Calculated properties

| Crystal | Symmetry | Method | Remark | Magnetization M [μB/atom] |
|---|---|---|---|---|
| orthorhombic Na₂CdS₂ | Ibam, #72 | r2SCAN+rVV10 | - | 0.00 |
| NaFeF3 | Pnma | r2SCAN+U | - | 0.00 |
| rhombohedral Cs₃(CO₃)F | R-3c, #167 | DFT-r2SCAN | - | 0.00 |
| monoclinic Ca₄MnO₅ | C2/m, #12 | DFT-r2SCAN | - | 0.00 |
| hexagonal RbScO₂ | P6₃/mmc, #194 | DFT-r2SCAN | - | 0.00 |
| tetragonal ScAu₄In | I-4, #82 | DFT-r2SCAN | - | 0.00 |
| Mn3SnH | Pm-3m | DFT-r2SCAN | - | 0.00 |
| rhombohedral Y₂CuAl₃ | R-3m, #166 | DFT-r2SCAN | - | 0.00 |
| rhombohedral BiScS₃ | R3c, #161 | DFT-HSE06 | - | 0.00 |
| rhombohedral calcium hexafluoroplatinate | R-3, #148 | DFT-r2SCAN | - | 0.00 |
| orthorhombic Sr₂CdSbP | Cmc2₁, #36 | r2SCAN+rVV10 | - | 0.00 |
| tetragonal CdSiSb₂ | I-42d, #122 | r2SCAN+rVV10 | - | 0.00 |
| hexagonal NdTb | P6₃/mmc, #194 | DFT-r2SCAN | 4f moments left out; the magnetic order is undecided | 0.00 |
| orthorhombic KCuZrTe₃ | Pnma, #62 | DFT-r2SCAN | - | 0.00 |
| dolomite-type BaSn(BO₃)₂ | - | DFT-HSE06 | - | 0.00 |
| tetragonal Co₂₄Pt₅ | I4/m, #87 | DFT-r2SCAN | - | 1.65 |
| cubic Cd₃BeTe₄ | P-43m, #215 | r2SCAN0 | - | 0.00 |
| orthorhombic CsCuScS₃ | Cmcm, #63 | r2SCAN+rVV10 | the magnetic order is undecided | 0.00 |
| monoclinic NdVO₃ | P2₁/m, #11 | r2SCAN+U | 4f moments left out | 0.00 |
| trigonal TiNb₂O₆ | P321, #150 | DFT-r2SCAN | - | 0.22 |
| triclinic Ga₂₇As₂₅N₂ | P1, #1 | DFT-r2SCAN | - | 0.00 |
| tetragonal thallium gallium telluride | I4/mcm, #140 | r2SCAN+rVV10 | - | 0.00 |
| orthorhombic Pm₆ZnSe₄ | Cmcm, #63 | r2SCAN+rVV10 | 4f moments left out; the magnetic order is undecided | 0.07 |
| trigonal Sc₂ZrN₃ | P-3m1, #164 | DFT-r2SCAN | - | 0.00 |
| monoclinic Fe₄AlGe | C2/m, #12 | DFT-r2SCAN | - | 1.67 |
| rhombohedral TlPrTe₂ | R-3m, #166 | DFT-r2SCAN | 4f moments left out | 0.00 |
| CoSnSi | F-43m | DFT-r2SCAN | - | 0.00 |
| Rh3HgPbS2 | R-3m | DFT-r2SCAN | - | 0.00 |
| orthorhombic Mn₃Pd₇ | Cmmm, #65 | r2SCAN+rVV10 | the magnetic order is undecided | 0.47 |
| Na3AlAs2 | Ibam | HSEsol | - | 0.00 |
| orthorhombic Rh₃Te₂ | Cmcm, #63 | DFT-r2SCAN | - | 0.00 |
| hexagonal Zr₂ZnN | P6₃/mmc, #194 | DFT-PBEsol | - | 0.00 |